PBEsol predicts that Ag1 B1 Ti1 (P-3m1) has a volume of 13 Å³/atom.

r²SCAN gives Ir8Ni (I4/mmm) a volume of 14 Å³/atom.